DFT results

DFT-LDA predicts that ordered HfSe₁.₅S₀.₅ [Cm, #8] (remark: doubtful: the gap is so narrow that the bands may be inverted) has an effective mass of electrons of 0.40 mₑ.
revPBE+D3(BJ) gives CsLiBrCl [P4/nmm, #129] an effective mass of electrons of 0.40 mₑ.